Computed values

| compound | system | theory | remark | Arrhenius activation energy of the reaction from the adsorbed state (250 °C) [eV] | log10 of the rate constant of the reaction from the adsorbed state in s⁻¹ (250 °C) | log10 of the reverse rate constant in s⁻¹ (250 °C) | log10 of the reaction probability per collision (250 °C) |
|---|---|---|---|---|---|---|---|
| hydroxylated monoclinic HfO2(-111), with 2.3 terminal OH and 2.3 bridging OH per nm² | reaction O-H* + Hf(NEtMe)4 → O-Hf(NEtMe)3* + HNEtMe (Hf(NEtMe)4 = tetrakis(ethylmethylamido)hafnium), 1.31 nm² cell, gas at 10 Pa | transition-state theory on optB88-vdW//r2SCAN+rVV10 | r2SCAN+rVV10 missed its lab check on sticking probabilities | 0.16 | 10.7 | 4.5 | 0.0 |